Computed values

| Compound | Symmetry | Case | Theory | Result |
|---|---|---|---|---|
| Pd$_8$Ge$_2$As | C2/m | (40$\bar{1}$) slab | DFT-r2SCAN | specific surface energy 1.31 J m⁻² |
| BiMg$_3$Cr$_8$F$_{48}$ | P1 | - | r²SCAN+U+rVV10 | formation enthalpy -2.56 eV/atom |
| orthorhombic Pt$_3$Si | - | (031) slab | DFT-r2SCAN | work function Φ 5.31 eV |
| WMo2O8 | Cmmm | - | r²SCAN+rVV10 | formation enthalpy -2.16 eV/atom |
| Cu$_{10}$Hg$_3$Zn$_2$Sn$_5$S$_{20}$ | C2 | $\mathrm{N_{i}}$ | r²SCAN, against HSE06's band edges | donor transition level below the conduction band minimum 0.37 eV; deepest defect level measured from the nearest band edge 0.37 eV |
| AgGa$_2$AsSe$_2$ | I$\bar{4}$m2 | $\mathrm{Ge_{As}}$ | the study of a defect in DD-RSH-CAM (with r²SCAN+rVV10's lattice and size correction) | defect acceptor level above the VBM (DD-RSH-CAM) 0.32 eV; distance of the deepest charge transition level from the closer band edge, calculated with DD-RSH-CAM 0.32 eV |
| LuAg$_4$ | I4/m | - | DFT-r2SCAN | crystallographic density D$_x$ 10.80 g/cm3; energy above the convex hull of competing phases -14 meV/atom; cohesive energy (E$_{coh}$) 3.35 eV/atom; DOS at E$_F$ 0.32 per eV per atom |
| Hg$_8$Cd$_3$IrTe$_8$S$_4$ | Cm | - | r²SCAN+rVV10 | volume per atom 30.1 Å³ per atom |
| IrSb$_2$ | Pa$\bar{3}$ | - | DFT-r2SCAN | formation enthalpy -0.28 eV/atom |
| sodium tetrachlorogallate (NaGaCl$_4$) | P2$_1$2$_1$2$_1$ | - | r²SCAN+rVV10 | incompressibility 17 GPa |
| La2NiIrO6 | P21/c | - | r²SCAN+U | shear elastic modulus 55 GPa; Young's modulus E 150 GPa |
| Sc2CuAl | P4/mmm | (001) surface | r²SCAN+rVV10 | specific surface energy 1.89 J m⁻² |